compound; space group; system; observed; theory; remark; result
WPtPd (100); Imm2; 6.9 Å slab; -; rev-vdW-DF2; -; density of states within about 0.2 eV of the Fermi level 0.763 states/eV per atom
Ga2NAs; P-4m2; neutral V_As, 32-atom host supercell, chemical potentials taken from the elemental phases; -; DFT-PBEsol; -; formation energy -0.27 eV
GST124 (GeSb2Te4); R3m; -; GeSb2Te4 (stable, layered, R-3m): density 6.467 g/cm³ (calculated from lattice parameters); r2SCAN+rVV10; -; "lattice constant a 4.247 Å; lattice constant c 42.01 Å; density 6.275 g/cm³; mean distance to the nearest neighbour 2.970 Å; mean spacing of the layers 14.00 Å"
TaSn2S5Se; -; neutral Se vacancy in a sheet, 36-atom cell; -; DFT-PBE; doubtful; work function 5.64 eV
ordered KLi4Ta0.5Nb0.5O5; P1; -; -; DFT-PBE; doubtful: it includes the strain energy of another functional's geometry; energy of mixing from KLi4NbO5 and KLi4TaO5 in the P-1 structure -0.463 meV/atom
La2YNbO7; Ama2; -; -; SevenNet-0+D3(BJ) (machine-learned potential); doubtful: the cell and its end members may not have kept one structure; energy of mixing from La3NbO7 and Y3NbO7 in the Cmcm structure -11.83 meV/atom
ordered WSe1.5Te0.5; P21/m; nanosheet, thickness of 2 layers; -; r2SCAN+rVV10; -; calculated smallest direct gap 1.403 eV
BaAlSiH (11-20); P3m1; 6.5 Å slab; -; DFT-PBEsol; -; surface energy 0.96 J/m²